At the r²SCAN on HSE06 geometries level, a vacancy of B next to a vacancy of N in h-BN (space group P63/mmc) (at the measured lattice, charge -1, spin 1/2, about C2v symmetry, nucleus: B with 3 N at 1.44 to 1.47 Å, 2.87 Å from the atom with the most spin, mean of 2 alike) shows a quadrupole coupling eQVzz/h of ¹¹B of 3.65 MHz and a net spin on the atom (in its Voronoi cell) of -0.002 electrons.